{"formula": "Sc5SiTe4", "sg": "R-3m", "xc": "r²SCAN+rVV10", "total magnetic moment per atom [μ_B/atom]": 0.00}